DFT results

r²SCAN predicts that CuLi2As (No. 194) has a colour parameter L* of 64, a CIELAB a* of 1, a colour coordinate b* of -6 and a C* (CIELAB color) of 6.